DFT results

| Crystal | Symmetry | Theory | Electron band mass [m0] |
|---|---|---|---|
| monoclinic GaPbCl3 | C2/m | r2SCAN+rVV10 | 0.73 |
| orthorhombic Hg3Rb2Se4 | Ibam | r2SCAN+rVV10 | 0.22 |